Pnnm InS(101) with a P6₃/mmc Zr(10-11) overlayer / r²SCAN+rVV10 / shortest distance across: 2.52 Å / interface dipole: -0.48 eV